ordered CoPSe₀.₇₅S₀.₂₅ [R3, #146] was studied in hybrid DFT (HSE06), where its computed band-gap energy equals 1.75 eV.